DFT results

Within r2SCAN+U, monoclinic RbFe(SO₄)₂ (C2/m, No. 12) is found to have a NN S–O separation of 1.45 Å, a NN Fe–O separation of 1.97 Å and a NN Rb–O separation of 2.98 Å.